Calculations on AuInZr (space group F-43m) with HSEsol yield an average volume per atom of 21.9 Å³ per atom.
Calculations on CNTh2 (space group R-3m) with r2SCAN yield a net magnetization of 0.00 μ_B/atom.